First-principles data

Within r2SCAN+D3(BJ), W2TiMoSe8 (space group No. 25) (P = 1.5 GPa) is found to have a length of lattice vector a of 3.312 Å, a cell parameter along the b axis of 12.63 Å, a c of 5.784 Å, a theoretical density of 7.846 g/cm3, a mean nearest-neighbour (NN) spacing of 2.522 Å and a minimum first-shell coordination distance d_min of W of 2.517 Å.